| Crystal | Space group | System | Functional | Specific surface energy [J m-2] |
|---|---|---|---|---|
| Mg2Tl (10-10) surface | P-62m, no. 189 | 21.1 Å thick film | rVV10+SOC | 0.6 |